Calculated properties

We ran r2SCAN on HfYN<sub>2</sub> (space group R-3m) and found that its 450 nm reflectance is 2 %, its 550 nm reflectance is 74 %, its 633 nm reflectance is 87 % and its 650 nm reflectance is 88 %.
We ran r2SCAN on Ag<sub>4</sub>TiHf (space group P4/mmm) and found that its lightness (L*) is 78, its CIELAB a* is -4, its b* value is 8 and its CIELAB chroma is 9.
When Pa<sub>2</sub>K<sub>2</sub>Te<sub>5</sub> (space group Cmce) is calculated with HSE06, the theoretical minimum direct energy gap is 0.51 eV.
When beta-erbium dihydride (space group Fm-3m) is calculated with r2SCAN, the imaginary part of the interband dielectric function at 0.5 eV is 0.00, the imaginary part of the interband dielectric function at 0.75 eV is 0.00, the imaginary part of the interband dielectric function at 1 eV is 0.00, the imaginary part of the interband dielectric function at 1.25 eV is 0.00, the imaginary part of the interband dielectric function at 1.5 eV is 0.00 and the imaginary part of the interband dielectric function at 2 eV is 0.00.